Calculations on AlBGa2N4 in P-42m (+2.25% shear, axes [100] and [001]) with HSE06 yield a calculated minimum direct energy gap of 4.240 eV.
With r²SCAN+D3(BJ)-ATM, we obtain for ordered ZrS1.25Se0.75 in Cm a calculated minimum direct energy gap of 0.699 eV.
With PBEsol, we obtain for Cu2S3Sn in Cmc21 a Debye temperature ΘD from the average sound velocity of 301.3 K. In the lab, Cu2S3Sn (phase not stated) shows a Debye temperature of 214 K.
With r²SCAN+D3(BJ), we obtain for AsFO in Pna21 (remark: without LO-TO splitting) a highest Γ-point phonon frequency of 804 1/cm.
Calculations on AlGa2P2Sb in I-4m2 with WC yield a calculated minimum direct energy gap of 0.451 eV.
With PBEsol, we obtain for AgCd5 in P4/mmm (remark: without LO-TO splitting) a highest Γ-point phonon frequency of 135 1/cm.
With HSE06, we obtain for ordered In1.5Al0.5O3 in R3 (remark: doubtful) a harmonic mean of the directional hole effective masses of 1.536 m₀.
Calculations on B4Rh2Ta in Immm ([001] axis strained uniaxially by +1.5%) with r2SCAN yield a cell parameter a of 3.116 Å, a b-axis length of 3.263 Å, a length of lattice vector c of 13.11 Å, a volumetric mass density of 10.72 g/cc, a mean distance to the closest neighbouring atom of 2.029 Å and a minimum first-shell distance around B of 1.828 Å.
With HSE06, we obtain for BeCd4S5 in I-4m2 a calculated minimum direct energy gap of 2.381 eV.
Calculations on ZnPb2HgS4 in P-42m with HSE06 yield a calculated E_gap of 1.30 eV.
With HSE06+D3, we obtain for AgHS in Aem2 (+1.5% biaxial strain in the (100) plane) a calculated E_gap of 2.99 eV.
Calculations on Ni8SnGe in C2/m with BEEF-vdW (remark: doubtful) yield a DOS near EF (about ±0.2 eV) of 1.126 states/eV per atom.
With HSE06, we obtain for AsGaIn4P4 in I-4m2 (pressure: 1 GPa) a calculated E_gap of 1.32 eV.
Calculations on AgCuHfMgTe4 in I-4 with r²SCAN+D3(BJ) yield an ω_max(Γ) of the simulation cell of 238.9 1/cm.
With PBEsol, we obtain for N4TaW3 in Pm a Debye temperature ΘD from the average sound velocity of 323.9 K.
With HSE06, we obtain for Ir5Ta in P2/m a calculated E_gap of 0.00 eV.
Calculations on Br3I3InNa2Sb in P1 with LDA yield a volume per atom of 32.6 Å³ per atom.
With r2SCAN, we obtain for ScNi2Si in P63/mmc a cell parameter a of 3.908 Å, a length of lattice vector c of 8.232 Å, a volumetric mass density of 5.808 g/cc and a mean distance to the closest neighbouring atom of 2.424 Å.
With r2SCAN, we obtain for MgPO3 in R-3 an E_f of -1.92 eV atom⁻¹.
Calculations on CaCuO2 in Cmmm with HSE06 yield a DOS near EF (about ±0.4 eV) of 0.144 states/eV per atom.
Calculations on Ge2NbSi2W in Cm with BEEF-vdW yield a DOS near EF (about ±0.2 eV) of 0.274 states/eV per atom.
Calculations on ordered HgS0.2Te0.8 in Imm2 with r2SCAN yield a volume per atom of 33.4 Å³ per atom.
Calculations on BaCuGaPd in R3m (+3% equibiaxial strain in (0001), other strain components zero) with PBEsol yield a DOS near EF (about ±0.2 eV) of 0.602 states/eV per atom, an avg. Fermi velocity vF of 5.016 10⁵ m/s, a strain-induced change in total energy of 21.54 meV per atom and an average in-plane normal stress (+ tensile, − compressive) of 4.792 GPa.
Calculations on Eu2Co4AsP3 in Amm2 with HSEsol yield a volume per atom of 14.9 Å³ per atom.